P at the Si position paired with a C vacancy in 4H-SiC (hexagonal (h) Si site and quasicubic (k) C site, spin moment 0 μB (q = +3) and 1 μB (q = +2), metastable at q = +2) was studied in HSE06 (remark: the pair isn't bound at some charges), where its ΔQ (+3/+2) equals 1.89 amu^½ Å and its largest atomic displacement between the +3 and +2 charge states equals 0.21 Å.
Within HSE06, Mg at the Hf position paired with the H interstitial in monoclinic HfO₂ (M_tot = 1 μ_B at q = -2, M_tot = 0 μ_B at q = -3, metastable state at q = -2) (remark: one charge is never the lowest (negative U); the pair isn't bound at some charges) is found to have a ΔQ (-2/-3) of 4.84 amu^½ Å and a largest atomic displacement between the -2 and -3 charge states of 0.95 Å.
Within DD-r²SCAN, Si at the Al position in sapphire (Al₂O₃) (total magnetic moment 0 μB for q = +1 and 1 μB for q = 0) (remark: one charge is never the lowest (negative U)) is found to have a ΔQ (+1/0) of 3.30 amu^½ Å and a largest atomic displacement between the +1 and 0 charge states of 0.37 Å.
Within r2SCAN, a vacancy of O next to a vacancy of Zn in wurtzite ZnO (P63mc) (net spin 1 μB at charge +1 and 0 μB at charge 0) (remark: one charge would lose its carrier to a band) is found to have a ΔQ (+1/0) of 0.89 amu^½ Å and a largest atomic displacement between the +1 and 0 charge states of 0.06 Å.
Within r2SCAN, interstitial Ru in diamond cubic Si (Fd-3m) (net spin 1 μB at charge +1 and 2 μB at charge 0) (remark: one charge would lose its carrier to a band) is found to have a ΔQ (+1/0) of 0.56 amu^½ Å and a largest atomic displacement between the +1 and 0 charge states of 0.03 Å.